Computed values

1. monoclinic Mg3Se2S (Cc, #9), Tm(Mg), 4a site, fractional coordinates 0, 0.08, 0, growth limit where the defect forms most readily: r2SCAN+rVV10 with HSE06 band edges (remark: further charges may be stable) formation energy with Fermi level at valence band top (charge +1) -1.78 eV, formation energy with Fermi level at valence band top (charge 0) 1.50 eV, formation energy with Fermi level at valence band top (charge -1) 5.76 eV
2. kyanite-type Al2GeO5, Mg(Al), Wyckoff 2i, at 0.45 0.71 0.7 in direct coordinates: DD-RSH-CAM (remark: further charges may be stable) transition level above valence band (0/-1) 2.08 eV, transition level below conduction band (0/-1) 6.04 eV
3. tetragonal CdZnSn2As4 (I-4, #82), (101) facet, terminated by half a layer of As over Cd, from the bulk band edges: r2SCAN+rVV10 electron affinity 4.5 eV
4. monoclinic ScSbS3 (P2_1/m, #11), (001) facet, terminated by 2 S over Sb: r2SCAN+rVV10 cleavage energy 17.1 meV/Å², tensile surface stress averaged over directions 0.1 N/m